| Crystal | Symmetry | Theory | Cell volume per atom [Å³/atom] |
|---|---|---|---|
| Co2Ni3Al2 | C2/m | MACE-MPA-0 (machine-learned potential) | 12 |
| VAu | P2_1/m | DFT (PBEsol) | 15 |
| CaNiAl | Pbcm | SevenNet-l3i5 (machine-learned potential) | 19 |
| Y3CuAl5 | P-62m | DFT (r2SCAN) | 20 |
| Hf2TiSe6 | P-31m | r2SCAN+D3(BJ) | 24 |
| TaTcIrAl | F-43m | PET-OMat-S (machine-learned potential) | 15 |
| Ti3Mo2C5 | C2/m | PET-OMAD-S (machine-learned potential) | 10 |
| MgZnCd2O4 | Pmmm | AM05 | 12 |